Computed values

When substitutional rhenium on the hafnium site in hafnon (hafnium silicate) (with the pure elements as reservoirs) is calculated with r2SCAN with HSE06 band edges (remark: not checked against measurements), the formation energy ΔE_f with the Fermi level at the center of the bandgap is 9.66 eV and the most stable charge state with the Fermi level at midgap is 0.00 e.
We ran r2SCAN with HSE06 band edges on substitutional chlorine on the phosphorus site in cubic InAl3P4 [No. 215] (an ordered alloy, with the pure elements as reservoirs) (remark: not checked against measurements) and found that its formation energy ΔE_f with the Fermi level at the center of the bandgap is 0.69 eV and its most stable charge state with the Fermi level at midgap is 2 e.
We ran rev-vdW-DF2 with HSE06 band edges on substitutional barium on the aluminum site in tetragonal GaAlSb2 [No. 115] (an ordered alloy, with the pure elements as reservoirs) (remark: not converged with the cell's size; not checked against measurements) and found that its formation energy ΔE_f with the Fermi level at the center of the bandgap is 0.81 eV and its most stable charge state with the Fermi level at midgap is -1 e.
We ran r2SCAN+rVV10 with HSE06 band edges on Mg on Pb's site in rock-salt PbSe [Fm-3m] (with the pure elements as reservoirs) (remark: not checked against measurements) and found that its formation energy ΔE_f with the Fermi level at the center of the bandgap is -1.21 eV and its most stable charge state with the Fermi level at midgap is 0.00 e.
When substitutional yttrium on the bismuth site in monoclinic BiSbTe3 [No. 10] (an ordered alloy, with the pure elements as reservoirs) is calculated with DFT-HSE06 (remark: an unsure finite-size correction; a hybrid suits this metal reservoir poorly; not checked against measurements), the formation energy ΔE_f with the Fermi level at the center of the bandgap is -3.45 eV, the most stable charge state with the Fermi level at midgap is 0.00 e and the formation energy at the VBM for charge state 0 is -3.45 eV.
We ran rev-vdW-DF2 with HSE06 band edges on B on Al's site in InAl3As4 [P-43m] (an ordered alloy, with the pure elements as reservoirs) (remark: not checked against measurements) and found that its formation energy ΔE_f with the Fermi level at the center of the bandgap is 2.00 eV and its most stable charge state with the Fermi level at midgap is 0.00 e.
We ran r2SCAN with HSE06 band edges on interstitial Fe in alpha-quartz GeO2 [P3121] (with the pure elements as reservoirs) (remark: a lower state may be missing; not checked against measurements) and found that its formation energy ΔE_f with the Fermi level at the center of the bandgap is -0.14 eV and its most stable charge state with the Fermi level at midgap is 2 e.
When substitutional iridium on the zinc site in cubic Zn4SeS3 [No. 215] (an ordered alloy, with the pure elements as reservoirs) is calculated with DFT-HSE06 (remark: a hybrid suits this metal reservoir poorly; not checked against measurements), the formation energy ΔE_f with the Fermi level at the center of the bandgap is 3.40 eV, the most stable charge state with the Fermi level at midgap is 0.00 e, the formation energy at the VBM for charge state +2 is 2.19 eV, the formation energy at the VBM for charge state +1 is 2.49 eV, the formation energy at the VBM for charge state 0 is 3.40 eV and the formation energy at the VBM for charge state -1 is 5.76 eV.
When substitutional manganese on the aluminum site in tetragonal InAlP2 [No. 115] (with the pure elements as reservoirs) is calculated with r2SCAN with HSE06 band edges (remark: not checked against measurements), the formation energy ΔE_f with the Fermi level at the center of the bandgap is 0.83 eV and the most stable charge state with the Fermi level at midgap is -1 e.
We ran r2SCAN+rVV10 with HSE06 band edges on substitutional barium on the zinc site in tetragonal MgZnSe2 [No. 115] (an ordered alloy, with the pure elements as reservoirs) (remark: not converged with the cell's size; not checked against measurements) and found that its formation energy ΔE_f with the Fermi level at the center of the bandgap is -1.44 eV and its most stable charge state with the Fermi level at midgap is 0.00 e.
We ran r2SCAN with HSE06 band edges + a polaron self-interaction correction on substitutional nitrogen on the oxygen site in monoclinic tungsten trioxide [No. 14] (on the 4e site with 2 W neighbours at a mean 1.97 Å, with the pure elements as reservoirs) (remark: not checked against measurements) and found that its formation energy ΔE_f with the Fermi level at the center of the bandgap is 2.87 eV and its most stable charge state with the Fermi level at midgap is 4 e.
When Si on Al's site in Ga7AlAs8 [F-43m] (an ordered alloy, with the pure elements as reservoirs) is calculated with rev-vdW-DF2 with HSE06 band edges (remark: not checked against measurements), the formation energy ΔE_f with the Fermi level at the center of the bandgap is 1.18 eV and the most stable charge state with the Fermi level at midgap is 1 e.
We ran r2SCAN with HSE06 band edges on substitutional titanium on the aluminum site in cubic Ga3AlP4 [No. 215] (an ordered alloy, with the pure elements as reservoirs) (remark: not checked against measurements) and found that its formation energy ΔE_f with the Fermi level at the center of the bandgap is 0.93 eV and its most stable charge state with the Fermi level at midgap is 0.00 e.
When substitutional sodium on the zinc site in orthorhombic MgZnO2 [No. 26] (an ordered alloy, with the pure elements as reservoirs) is calculated with r2SCAN with HSE06 band edges (remark: not checked against measurements), the formation energy ΔE_f with the Fermi level at the center of the bandgap is 1.60 eV and the most stable charge state with the Fermi level at midgap is -1 e.